First-principles data

According to r²SCAN, AgAlSe2 (silver aluminium selenide) (P212121) has a magnetization M of 0.00 Bohr magnetons per atom.
At the r²SCAN level, NaSrBr3 (R3c) shows a magnetization M of 0.00 Bohr magnetons per atom.